Q: What does transition-state theory on optB88-vdW//r²SCAN+rVV10 give for the reaction Cu(hfac)2 → Cu(hfac)* + hfac* (Cu(hfac)2 = bis(hexafluoroacetylacetonato)copper) at a full inhibitor layer of aniline (bound by aniline → C6H6N* + ½ H2; 5.4 per nm²) on bare Cu(111) (1.48 nm² cell, gas at 10 Pa) (remark: not checked against measurements; a lower path may exist; an inhibitor lifts off the surface, over an unknown barrier; crowded by its periodic images; from a constrained structure, not a true saddle; includes a rearrangement of the surface; the inhibitors move aside, over an unknown barrier; with estimated vibrations)?
A: The log10 of the rate constant of the reaction from the adsorbed state in s⁻¹ (250 °C) is -52.8.

Task: estimate the transition-state theory on HSE06-D3(BJ)//r²SCAN+rVV10 result for tetrakis(dimethylamido)hafnium adsorbed on a full inhibitor layer of 3-hexyne (bound by hexyne + H* → C6H11*; 2.7 per nm²), less one molecule per cell, on amorphous WO3, OH coverage 4.1 nm⁻² (native WOx model) (1.46 nm² cell, gas at 10 Pa) (remark: not checked against measurements; one patch of a glass that a learned potential made; with estimated vibrations).
Answer: log10 of the equilibrium fractional coverage by the intact molecule, ignoring reactions (250 °C) -5.9

Q: What does transition-state theory on rev-vdW-DF2//r²SCAN+rVV10 give for H2O adsorbed on a full inhibitor layer of chlorotrimethylsilane (bound by SiMe3Cl → SiC3H8Cl* + ½ H2; 2.5 per nm²) on bare Ru(0001) (1.57 nm² cell, gas at 10 Pa) (remark: r2SCAN+rVV10 missed its lab check on layers' densities and losses; includes a rearrangement of the surface; some of the layer's molecules broke further as it was packed)?
A: The log10 of the equilibrium fractional coverage by the intact molecule, ignoring reactions (250 °C) is -8.2.

Task: estimate the transition-state theory on ωB97M-V//r²SCAN+rVV10 result for the reaction [C7H7N]H* + Hf(NMe2)4 → [C7H7N]Hf(NMe2)3* + HNMe2 (Hf(NMe2)4 = tetrakis(dimethylamido)hafnium) at a full inhibitor layer of p-toluidine (bound by toluidine + OH* → C7H8N* + H2O; 4.2 per nm²) on amorphous HfO2 surface with an OH density of 6.7 nm⁻² (1.19 nm² cell, gas at 10 Pa) (remark: not checked against measurements; from a constrained structure, not a true saddle; one patch of a glass that a learned potential made; the final products' energy is unknown; with estimated vibrations).
Answer: log10 of the net rate per site in s⁻¹, ignoring competing reactions (150 °C) -52.3, log10 of the net rate per site in s⁻¹, ignoring competing reactions (250 °C) -43.8 and log10 of the net rate per site in s⁻¹, ignoring competing reactions (350 °C) -38.0

Task: estimate the r²SCAN+rVV10 result for the reaction Ru(tmm)(CO)3 → Ru(tmm)(CO)2* + CO* (Ru(tmm)(CO)3 = tricarbonyl(trimethylenemethane)ruthenium) at a full inhibitor layer of butanethiol (bound by BuSH → C4H9S* + H*; 4.4 per nm²) on bare Pnma-NiSi(010) (b < a, c) (1.13 nm² cell) (remark: the slab has a lower form).
Answer: Bader charge of the reacting Ni atom at the transition state -0.31 e, Bader charge of the reacting Ru atom at the transition state 0.81 e and Bader charge of the reacting C atom at the transition state 1.16 e

Q: What does r²SCAN+rVV10 give for a full inhibitor layer of (dimethylamino)dimethyl(3,3,3-trifluoropropyl)silane (bound by SiMe2(C2H4CF3)(NMe2) → SiC7H15NF3* + ½ H2) on bare Mo(110) (1.54 nm² cell, 2.0 molecules per nm²)?
A: The mean length of the C-Mo bonds to the surface is 2.36 Å, the mean length of the N-Mo bonds to the surface is 2.44 Å, the mean Bader charge of a molecule's largest adsorbed fragment is -0.69 e and the change in the cell's dipole moment from the uninhibited surface (positive if its positive end points outward) is 0.75 e Å.

Task: estimate the transition-state theory on r²SCAN+rVV10 result for the reaction Mo(C6H6)(C6H6·H)* + H2 → MoH(C6H6)(C6H6·H)* + H* (with that H on an atom that held the fragment) on β-Si3N4(0001) with 6.0 OH and 6.0 NH per nm², carrying the product of O-H* + Mo(C6H6)2 → O-Mo(C6H6)(C6H6·H)* (1.50 nm² cell, gas at 10 Pa) (remark: not checked against measurements; a higher saddle may lie on the way; a lower path may exist; the slab has a lower form; with estimated vibrations).
Answer: log10 of the prefactor of the reaction from the adsorbed state in s⁻¹ (250 °C) 11.0 and log10 of the rate constant of the reaction from the adsorbed state in s⁻¹ (250 °C) 1.3

Q: What does rev-vdW-DF2//r²SCAN+rVV10 give for the reaction Ru(acac)3 → Ru(acac)2* + acac* (Ru(acac)3 = tris(acetylacetonato)ruthenium) on amorphous Al2O3 surface with an OH density of 7.2 nm⁻² (2.22 nm² cell) (remark: not checked against measurements; one patch of a glass that a learned potential made; the slab has a lower form)?
A: The reaction energy (from the separated reactants to the adsorbed products) is -0.18 eV.

Q: What does transition-state theory on rev-vdW-DF2//r²SCAN+rVV10 give for the reaction Ru(PhEt)* + H2 → Ru(H2)* + PhEt on amorphous MoO3 with 4.1 OH per nm² (a model of molybdenum's native oxide), carrying the product of Ru(PhEt)(Et-chd) → Ru(PhEt)* + Et-chd (1.46 nm² cell, gas at 10 Pa) (remark: not checked against measurements; a lower path may exist; from a constrained structure, not a true saddle; its electronic state is in doubt; one patch of a glass that a learned potential made; the precursor's own reaction is doubtful; with estimated vibrations)?
A: The log10 of the reaction probability per collision (250 °C) is -8.9.

Task: estimate the r²SCAN+rVV10 result for the reaction OMe* + RuO4 → RuO4(OMe)* (bound by one of its O in the place of that OMe) on OCH3-terminated α-cristobalite SiO2(101) (4.9 OCH3/nm²) (1.63 nm² cell).
Answer: length of the new Ru-O bond in the product 1.94 Å and length of the new O-Si bond in the product 1.62 Å

Q: What does r²SCAN+rVV10 give for the reaction O-H* + HfCl4 → O-HfCl3* + HCl at a full inhibitor layer of aniline (bound by aniline + OH* → C6H6N* + H2O; 3.3 per nm²) on hydroxylated hexagonal La2O3(0001) slab with a surface OH concentration of 10.0 nm⁻² (1.20 nm² cell) (remark: not checked against measurements; from a constrained structure, not a true saddle; the slab has a lower form; the surface has many forms, and lower ones may exist)?
A: The transition-state energy (relative to the separated reactants) is 0.56 eV, the activation barrier (from the adsorbed state) is 1.31 eV and the shift of the transition-state energy by the inhibitor (inhibited less uninhibited surface, each at its best site) is 3.04 eV.

Q: What does rev-vdW-DF2//r²SCAN+rVV10 give for tetrakis(dimethylamido)hafnium adsorbed on a full inhibitor layer of aniline (bound by aniline → C6H6N* + ½ H2; 3.0 per nm²) on clean rhodium (111) surface (0.99 nm² cell) (remark: not checked against measurements; its electronic state is in doubt; r2SCAN+rVV10's magnetism here may be an artefact)?
A: The molecular adsorption energy (negative if bound) is -0.95 eV.

Q: What does r²SCAN+rVV10 give for the reaction Ru(cymene)(chd·H)* + H2 → RuH(cymene)(chd·H)* + H* (with that H on an atom that held the fragment, and then RuC16H24 leaves to the gas) on amorphous TiO2 with 4.1 OH/nm² after O-H* + Ru(cymene)(chd) → O-Ru(cymene)(chd·H)* (1.46 nm² cell) (remark: one patch of a glass that a learned potential made)?
A: The length of the new H-O bond in the product is 0.99 Å and the length of the new Ru-H bond in the product is 1.60 Å.

Task: estimate the rev-vdW-DF2//r²SCAN+rVV10 result for the reaction RuCpEt(CO)2 → Ru(C5H5)(CO)2* + Et* (RuCpEt(CO)2 = dicarbonyl(cyclopentadienyl)(ethyl)ruthenium) on bare cubic TaN(100), distorted (1.54 nm² cell) (remark: not checked against measurements; a structure isn't fully relaxed; its electronic state is in doubt; the ideal slab's distortion is peculiar to this cell).
Answer: reaction energy (from the separated reactants to the adsorbed products, with the surface annealed) -3.55 eV

Q: What does rev-vdW-DF2//r²SCAN+rVV10 give for the reaction [C6H6O3P]* + Ru(tmm)(CO)3 → [C6H6O3P]Ru(tmm)(CO)2* + CO (Ru(tmm)(CO)3 = tricarbonyl(trimethylenemethane)ruthenium) at a full inhibitor layer of phenylphosphonic acid (bound by PhPO3H2 → PC6H6O3* + ½ H2; 4.5 per nm²), less one molecule per cell, on clean TiN (100) facet (1.78 nm² cell) (remark: not checked against measurements)?
A: The reaction energy (from the separated reactants to the adsorbed products) is 2.36 eV and the reaction energy (from the separated reactants to the separated products) is 2.37 eV.

Task: estimate the r²SCAN+rVV10 result for MoF6 adsorbed on (2×1)-reconstructed Si0.5Ge0.5(100) with each dimer atom capped by one H (1.22 nm² cell) (remark: an electron probably moves on adsorption; one random arrangement of the alloy).
Answer: shortest distance from the molecule's F to the surface's Ge 3.09 Å and elongation of the molecule's most stretched Mo-F bond on adsorption 3 %